| formula | symmetry | system | theory | remark | vacuum work function [eV] |
|---|---|---|---|---|---|
| Ra2Sn | No. 225 | (311) face, t_film = 10.2 Å | r2SCAN+SOC | - | 2.37 |
| YOs2Si2 | I4/mmm | (100) surface, 8.2 Å film | HSE06 | - | 4.63 |
| Sc2SbBi | No. 57 | (010) face, t_film = 10.8 Å | N12 | - | 4.20 |
| Ag5Se2S | Imm2 | (100) surface, 4.4 Å film | r²SCAN | doubtful: the cells may differ in a second way, such as a distortion that only some of them made, so their differences needn't come from the stated change | 5.44 |
| YPdNiIn | No. 216 | (110) face, t_film = 4.6 Å | HSE06 | - | 3.10 |
| ordered Ba0.5Sr0.5Ge | No. 26 | (010) face, t_film = 12.5 Å | v2-sregTM | - | 2.57 |
| Zn2In2S5 | No. 160 | 2D sheet, 1-layer | rev-vdW-DF2 | doubtful | 7.11 |
| SrAu3Si2 | No. 12 | (100) face, t_film = 7.3 Å | HISS | - | 3.45 |
| Ti3Mo2Pt | P4/mmm | (110) surface, 8.9 Å film | r²SCAN | - | 4.37 |
| LaFeAl4 | No. 51 | (001) face, t_film = 20.7 Å | r²SCAN | - | 3.02 |
| Ta3WMn2 | No. 123 | (101) face, t_film = 11.7 Å | HSE06 | - | 4.02 |
| ordered InP0.8As0.2 | No. 166 | (11-20) face, t_film = 3.9 Å | r²SCAN | - | 4.63 |
| CrZrTaC3 | No. 44 | (010) face, t_film = 6.7 Å | WC | - | 3.83 |
| ZrTiSi | - | (001) film, about 7 Å thick (on the ordered crystal's own axes), with Hf for the outermost Zr | MS-PBEl | - | 3.17 |
| Mo2IrCo | No. 123 | (110) face, t_film = 3.8 Å | r²SCAN | - | 4.48 |
| CrCo3 | - | (0001) film, about 8 Å thick | PBEsol+SOC | doubtful | 5.16 |
| Ti3Nb2Al2 | No. 166 | (0001) face, t_film = 13.3 Å | r²SCAN | - | 3.07 |
| Mn3Ge | No. 194 | (10-11) face, t_film = 15.0 Å | HSE06 | doubtful | 3.91 |
| CaNi4Sb2 | I4/mcm | (101) surface, 13.5 Å film | HSE06 | - | 3.93 |
| Nb3Ru4Al | No. 123 | (110) face, t_film = 10.8 Å | r²SCAN | - | 4.39 |
| ordered InTe0.4Se0.4S0.2 | No. 160 | (11-20) face, t_film = 8.3 Å | SG4 | - | 4.20 |
| LaAu6 | C2/c | (010) surface, 7.8 Å film | PBEsol | - | 4.02 |
| Ni5Si2 | No. 66 | (010) face, t_film = 11.0 Å | HSE06 | - | 4.24 |
| ZrTiAg | No. 129 | (101) face, t_film = 9.7 Å | r²SCAN | - | 3.75 |